According to rev-vdW-DF2, TiCl₄ adsorbed on Al-terminated γ-TiAl(110) precovered with 8.8 H per nm² (1.37 nm² cell) has a shortest Ti(adsorbate)–Ti(surface) bond length of 2.82 Å, a shortest adsorbate-to-substrate Ti–Al bond distance of 2.88 Å, a shortest adsorbate-to-substrate Cl–Al bond distance of 2.31 Å and a max. Ti-Cl bond length (adsorbate) of 2.48 Å.